Calculated properties

1. interstitial H near the interface of SiO2 on relaxed Si0.25Ge0.75(001), d = 0.4 Å from interface 1 into Si0.25Ge0.75, q = +1: 2 Si neighbours, q = -1: 1 Si neighbours: HSE06 (remark: one site in one model; its rebonding leaves an atom further out short of a bond; this method missed its lab check) effective correlation energy U for defect charge q = 0 -0.46 eV